First-principles data

r²SCAN predicts that neutral Vac_{Ga} (site 2 of 3) in AlGa3In4P8 (space group Pm) (pure-element reservoirs, 32-atom supercell) has a defect formation enthalpy ΔHf of 4.55 eV.
r2SCAN+rVV10 predicts that neutral Vac_{Si} in SnGe10Si (space group P3m1) (pure-element reservoirs, 48-atom supercell) (remark: doubtful: a label or description may not fit the structure that was computed) has a defect formation enthalpy ΔHf of 2.24 eV.
mBEEF predicts that neutral H_{i} in Hf4C3Sb (space group P63/mmc) (pure-element reservoirs, 48-atom supercell) (remark: doubtful: it includes the strain energy of another functional's geometry) has a defect formation enthalpy ΔHf of 0.88 eV.
r²SCAN gives neutral Cu_{i} in CoRaO6At (space group P312) (pure-element reservoirs, 27-atom supercell) (remark: doubtful) a defect formation enthalpy ΔHf of 2.21 eV.
r2SCAN+rVV10 predicts that neutral Vac_{Al} in AlK3O3 (space group C2/m) (pure-element reservoirs, 28-atom supercell) has a defect formation enthalpy ΔHf of 11.13 eV.
HSE predicts that neutral Vac_{Sr} in SrFrF3 (space group Pm-3m) (pure-element reservoirs, 35-atom supercell) (remark: doubtful: it includes the strain energy of another functional's geometry) has a defect formation enthalpy ΔHf of 15.44 eV.
r2SCAN+rVV10 predicts that a neutral H interstitial in Mn2RuC6N6 (space group P-31m) (30-atom cell, from the pure elements) (remark: doubtful: it includes the strain energy of another functional's geometry) has a defect formation enthalpy ΔHf of 1.27 eV.
MACE-MPA-0 (machine-learned potential) gives a neutral Zn-on-Rh antisite in TaRhCoZn (space group I-4m2) (32-atom cell, from the pure elements) a defect formation enthalpy ΔHf of 1.61 eV.
r²SCAN gives a neutral Mg vacancy (next to 2 Ga and 10 Mg) in Mg14GaSn (space group P-6m2) (32-atom cell, from the pure elements) a defect formation enthalpy ΔHf of 0.73 eV.
mBEEF predicts that a neutral As-on-P antisite in In4P2AsSb (space group P-4m2) (32-atom cell, from the pure elements) (remark: doubtful: it includes the strain energy of another functional's geometry) has a defect formation enthalpy ΔHf of -0.11 eV.
HSE gives neutral Sb on the Lu site in double perovskite Ba2LuSbO6 (40-atom simulation cell, with respect to the elemental phases) (remark: doubtful: it includes the strain energy of another functional's geometry) a defect formation enthalpy ΔHf of 7.49 eV.
PET-OMat-S (machine-learned potential) predicts that neutral N_{i} in Ni3Mg2Si (space group R-3m) (pure-element reservoirs, 24-atom supercell) has a defect formation enthalpy ΔHf of 0.89 eV.
r2SCAN+SOC gives neutral Vac_{Au} (site 2 of 4) in Au6TiY (space group Pmm2) (pure-element reservoirs, 32-atom supercell) (remark: doubtful: it includes the strain energy of another functional's geometry) a defect formation enthalpy ΔHf of 1.24 eV.
GGA-PBEsol predicts that neutral Vac_{Sc} (site 2 of 2) in Sc4Y3N7 (space group R-3m) (pure-element reservoirs, 42-atom supercell) (remark: doubtful: it relaxed to a cell whose proportions differ from the given one's by over 8%) has a defect formation enthalpy ΔHf of 9.64 eV.
r²SCAN predicts that neutral Vac_{Hf} in ZnCu4Hf (space group F-43m) (pure-element reservoirs, 24-atom supercell) has a defect formation enthalpy ΔHf of 2.64 eV.
vdW-DF3-opt1 predicts that neutral Vac_{Cd} (site 8 of 8) in Cd8SSe7 (space group P3m1) (pure-element reservoirs, 48-atom supercell) (remark: doubtful: it includes the strain energy of another functional's geometry) has a defect formation enthalpy ΔHf of 3.83 eV.
HSE gives a neutral K interstitial in K8Na3Tl13 (space group R-3m) (24-atom cell, from the pure elements) (remark: doubtful: it includes the strain energy of another functional's geometry) a defect formation enthalpy ΔHf of 1.03 eV.
AM05 gives neutral Sc_{Ti} in TiCoScSi2 (space group C2/m) (pure-element reservoirs, 30-atom supercell) (remark: doubtful: it includes the strain energy of another functional's geometry) a defect formation enthalpy ΔHf of -0.16 eV.
GGA-PBEsol predicts that neutral Vac_{Nb} in PtNbGe (space group P-6m2) (pure-element reservoirs, 36-atom supercell) has a defect formation enthalpy ΔHf of 0.74 eV.
r2SCAN+rVV10 predicts that neutral Vac_{Cu} in Zn6CuMn (space group P4/mmm) (pure-element reservoirs, 32-atom supercell) (remark: doubtful: it includes the strain energy of another functional's geometry) has a defect formation enthalpy ΔHf of 0.71 eV.
r²SCAN predicts that a neutral Ba vacancy (site 1 of 2) in Ba3Ti2MnO9 (space group P-3m1) (45-atom cell, from the pure elements) has a defect formation enthalpy ΔHf of 9.79 eV.
TPSS predicts that neutral H_{i} in SnGe5 (space group P21) (24-atom supercell, Sn-rich conditions) (remark: doubtful: it includes the strain energy of another functional's geometry) has a defect formation enthalpy ΔHf of 0.82 eV.
PET-MAD-S 1.6 (machine-learned potential) gives neutral Vac_{Ag} (14-fold site) in AlAg4Sc5 (space group P4/mmm) (pure-element reservoirs, 40-atom supercell) a defect formation enthalpy ΔHf of 1.47 eV.
GGA-PBEsol gives neutral Vac_{Zn} (site 3 of 4) in Zn7MgO8 (space group C2) (pure-element reservoirs, 32-atom supercell) a defect formation enthalpy ΔHf of 5.60 eV.